First-principles data

* YInGaAs₃ (C2/m, No. 12): DFT-PBEsol ⟨d⟩ from the As site to its 6 NNs 2.810 angstrom
* Ge₂As₂STe₄ (Cm, No. 8): DFT-PBE ⟨d⟩ from the As site to its 6 NNs 2.972 angstrom
* MoCrAs4 (P2): DFT-PBEsol ⟨d⟩ from the As site to its 6 NNs 2.670 angstrom